Simulation summary

When the reaction AlI3* → AlI2* + I* on Al/Rh-terminated RhAl(110) precovered with 15.8 Al per nm² (1.01 nm² cell) is calculated with rev-vdW-DF2 (remark: the surface itself rearranges), the Al-I distance in the transition state (breaking bond) is 3.39 Å, the magnitude of the transition state's imaginary frequency (rigid slab) is 30 cm-1, the net Bader charge on the adsorbate in the transition state is -1.16 e and the zero-point correction to the forward barrier is 0.00 eV.